Simulation summary

crystal & system & functional & result \\
\hline
gaseous OsMe4 & name: tetramethylosmium & ωB97X-D3(BJ) & Os–C interatomic distance (central atom to ligand) 2.013 Å; minimum C-Os-C angle 109 degrees; largest ∠C–Os–C 110 degrees \\
gaseous OsMe2⁺ & quartet, cation of: dimethylosmium & ωB97X-D3(BJ) & Os–C interatomic distance (central atom to ligand) 1.994 Å; C–Os–C angle 108 degrees \\
gaseous Os(CO)4 & - & PBE0-D3(BJ) & Os-L bond length (L bound through C) 1.934 Å; IAO charge on the central Os 0.19 e; atoms-in-molecules (AIM) charge of the central Os atom 0.73 e \\